orthorhombic CoGeNS2 (Pmm2, No. 25) by r2SCAN+rVV10 -> volume per atom 15.3 Å^3/atom
wurtzite GeSi (P63mc) by r2SCAN -> volume per atom 21.3 Å^3/atom
monoclinic RuNiBa2Te6 (P2/m, No. 10) by r2SCAN -> volume per atom 32.4 Å^3/atom
cubic HfZn2O4 (Fd-3m, No. 227) by r2SCAN -> volume per atom 11.6 Å^3/atom
monoclinic ordered Ga0.5Al0.5Te (P2_1, No. 4) by r2SCANh -> volume per atom 32.7 Å^3/atom
Zr2TiC3 (P-3m1) by r2SCAN -> volume per atom 12.1 Å^3/atom
MnPt2AsF3 (P4/nmm) by r2SCAN+rVV10 -> volume per atom 17.6 Å^3/atom
tetragonal Be36Ta9Mg2C28 (P4/mmm, No. 123) by r2SCAN -> volume per atom 8.1 Å^3/atom